Computed values

Hg₃Sn₂Se₄Te (space group R3m, no. 160) | PET-OMAD-S (machine-learned potential) | lowest optical phonon at the zone centre (negative if imaginary): -25.29 cm⁻¹
SrZnAsF (space group P4/nmm) | r²SCAN | lowest optical phonon at the zone centre (negative if imaginary): 72.77 cm⁻¹ | mean lattice thermal conductivity at 300 K: 4.350 W/(m K) | lattice thermal conductivity across the c axis at 300 K: 4.984 W/(m K) | lattice thermal conductivity along the c axis at 300 K: 3.081 W/(m K) | mean lattice thermal conductivity at 300 K with a single isotope of each element: 4.379 W/(m K)
Cs₂Na₂Mg₄SbAs₃ (space group I4mm, no. 107) | r²SCAN | lowest optical phonon at the zone centre (negative if imaginary): 50.36 cm⁻¹ | mean electronic relative permittivity: 6.230 | long-wavelength refractive index (mean over directions): 2.496
Pd₂Tl₃ (space group P3̄m1, no. 164) | HSE06 | lowest optical phonon at the zone centre (negative if imaginary): 58.98 cm⁻¹